We ran PBEsol on Ta2NbAu6Ga3 (Cmmm) (remark: doubtful: the cell and its end members may not have kept one structure) and found that its formation energy referenced to the P4/mmm phases of NbAu2Ga and TaAu2Ga is -0.947 meV atom⁻¹.